Simulation summary

| compound | symmetry | case | theory | remark | isotropic ⁹¹Zr hyperfine coupling a [MHz] |
|---|---|---|---|---|---|
| monoclinic HfO$_{2}$ | P2$_{1}$/c, no. 14 | defect pair of oxygen-site fluorine and hafnium-site zirconium, charge 0, spin 1/2, on the O site with 3 Hf at a mean 2.08 Å, about C1 symmetry, nucleus: Zr with 6 O at 2.13 to 2.27 Å and 1 F at 2.22 Å, part of the defect and with the most spin | DFT-HSE06 | hardly checked against measurements for such a metal; much of the isotropic part may be the PAW potential's error; the isotropic part is numerically unsure by about 3 MHz; the orbital term is left out, and may be large; the isotropic part lacks core polarization | 108 |
| HfZrO$_{4}$ | Pc, no. 7 | defect pair of hafnium-site aluminum and oxygen-site nitrogen, polar orthorhombic phase, Hf and Zr in alternate (001) planes, charge -1, spin 1/2, on the O site with 2 Hf and 1 Zr at a mean 2.11 Å, about C1 symmetry, nucleus: Zr with 6 O at 2.01 to 2.34 Å and 1 N at 2.25 Å, 2.25 Å from the atom with the most spin | PBEsol on HSE06 geometries | this charge is never the stable one; the isotropic part is numerically unsure by about 3 MHz; the isotropic part lacks core polarization | 5.87 |
| AlN | - | defect pair of aluminum-site magnesium and aluminum-site zirconium, charge +1, spin 1/2, about Cs symmetry, nucleus: Zr with 5 N at 2.03 to 2.91 Å, part of the defect, 5.03 Å from the atom with the most spin | DFT-HSE06 | the isotropic part is numerically unsure by about 3 MHz; rough, as it's sensitive to the k-mesh; the isotropic part lacks core polarization | -4.56 |
| monoclinic ZrO$_{2}$ | - | defect pair of oxygen-site chlorine and zirconium-site scandium, charge -1, spin 1/2, on the O site with 3 Zr at a mean 2.09 Å, about C1 symmetry, nucleus: Zr with 7 O at 2.07 to 2.28 Å, 3.14 Å from the atom with the most spin | r²SCAN on HSE06 geometries | hardly checked against measurements for such a metal; much of the isotropic part may be the PAW potential's error; the isotropic part is numerically unsure by about 3 MHz; the orbital term is left out, and may be large; the isotropic part lacks core polarization; in a test radical the isotropic part was over 25% off the all-electron value | 28.6 |
| zircon-type ZrSiO$_{4}$ | - | defect pair of hydrogen at an interstitial site and hydrogen at an interstitial site, charge -1, spin 1/2, about C1 symmetry, nucleus: Zr with 8 O at 2.19 to 2.33 Å and 1 H at 2.31 Å, with the most spin | PBEsol on HSE06 geometries | hardly checked against measurements for such a metal; this charge is never the stable one; much of the isotropic part may be the PAW potential's error; the isotropic part is numerically unsure by about 3 MHz; the orbital term is left out, and may be large; the isotropic part lacks core polarization | 65.0 |